Computed values

gaseous PI3, name: phosphorus triiodide | binary-encounter-Bethe (BEB) theory on G0W0 levels//ωB97X-D3(BJ) (remark: not checked against measurements) | electron-impact ionization rate constant (Maxwellian EEDF, Te = 2 eV) 1.2e-15 m³/s | electron-impact ionization rate constant (Maxwellian EEDF, Te = 3 eV) 8.5e-15 m³/s | electron-impact ionization rate constant (Maxwellian EEDF, Te = 5 eV) 4.6e-14 m³/s | electron-impact ionization rate constant (Maxwellian EEDF, Te = 10 eV) 1.9e-13 m³/s
H-loss step CH3NH* → CH3N* + H* on the ScSi(010) slab (Sc/Si-terminated, bulk cell edges c < a < b) | rev-vdW-DF2 (remark: not checked against measurements) | ΔE_rxn (species adsorbed separately) 0.43 eV
zinc-blende SiGe (F-43m), substitutional Ni on the Si site (Ni_Si), an ordered alloy, charge +1, spin 1/2, about C3v symmetry, nucleus: Ge with 1 Ni at 2.34 Å and 3 Si at 2.39 to 2.43 Å, 2.34 Å from the atom with the most spin, mean of 3 alike | PBEsol on HSE06 geometries (remark: sensitive to the k-mesh; rough, as it's sensitive to the k-mesh; the isotropic part lacks core polarization) | isotropic ⁷³Ge hyperfine constant -3.89 MHz | b(⁷³Ge) (hyperfine tensor with A∥ = a + 2b) -1.29 MHz
amorphous In-Ga-Zn oxide (In:Ga:Zn = 1:3:6), O atom (bonded to 1 Ga and 3 Zn at 1.84 to 2.12 Å), defect-free, quenched sample 7 | r²SCAN with semicore states (remark: such values missed their lab check; a learned potential made the glass) | ¹⁷O NMR quadrupolar coupling parameter C_Q -2.24 MHz
Nb (Im-3m), interstitial F, under 1 bar of F2, if no compound forms | r2SCAN (remark: not checked against measurements; beyond the dilute limit, so only a formal value) | common logarithm of the equilibrium F-to-host atom ratio in solid solution at 100 °C 27.7 | common logarithm of the equilibrium F-to-host atom ratio in solid solution at 400 °C 13.8 | common logarithm of the equilibrium F-to-host atom ratio in solid solution at 800 °C 7.4
amorphous GeSe, reaction Ge-Se + CH3OH → Ge-OCH3 + H-Se of one molecule with one Ge-Se bond, at one 2.41 Å bond picked for a low transition state and for a low product, with the attacked Ge bonded to 1 Se and 3 Ge, and the leaving Se to 2 Ge at an angle of 113° to the bond, in the product | r²SCAN+rVV10 (remark: a learned potential made the glass; the attacked bond doesn't fully break) | distance between the attacked Ge and the leaving Se 2.61 angstrom | internuclear distance r between the attacked germanium and the oxygen of the attacking molecule 1.82 angstrom | interatomic distance between the reacting molecule's O and the migrating H 3.02 angstrom | leaving Se–transferred H separation 1.49 angstrom
reaction of Si(OCH3)3(OH) with H2O to form Si(OCH3)2(OH)2 and CH3OH in the gas phase | CCSD(T)//ωB97X-D3(BJ) (remark: the same calculation in ωB97M-V missed its lab check on activation energies) | activation enthalpy at 298 K relative to the separated reactants on the singlet surface 85.4 kJ mol⁻¹
rock salt Zn0.67Mg0.33O with Se on 2.08% of the anion sites, relaxed lattice parameters and positions (zero stress), one Zn32Mg16O47Se SQS, no configurational averaging | LDA (remark: not checked against measurements) | a-axis lattice parameter 4.224 angstrom